| formula | system | functional | remark | lower bound on log10 of the ratio of uptake rates, Ru(0001) to Al2O3, at 150 °C | lower bound on log10 of the ratio of uptake rates, Ru(0001) to Al2O3, at 250 °C | lower bound on log10 of the ratio of uptake rates, Ru(0001) to Al2O3, at 350 °C | log10(uptake rate on Ru(0001) / uptake rate on Al2O3) at 150 °C, upper limit | log10(uptake rate on Ru(0001) / uptake rate on Al2O3) at 250 °C, upper limit | log10(uptake rate on Ru(0001) / uptake rate on Al2O3) at 350 °C, upper limit |
|---|---|---|---|---|---|---|---|---|---|
| clean Ru(0001) vs. amorphous Al2O3 with 7.2 OH/nm² | initial uptake of tricarbonyl(trimethylenemethane)ruthenium after the inhibitor 3-hexyne (100 Pa; a full layer wherever it stays), precursor partial pressure 10 Pa | transition-state theory on rev-vdW-DF2//r2SCAN+rVV10 (no better than guessing on published processes) | this method missed its lab check on sticking probabilities; first steps on ideal surfaces, not a film's selectivity; one patch of a glass that a learned potential made; the limits are for a further step that takes 1 s or no time; the slab has a lower form; this approach missed its lab check on selectivity; uptake on Ru(0001) is rough | -15.3 | -12.3 | -10.2 | -11.5 | -9.2 | -6.7 |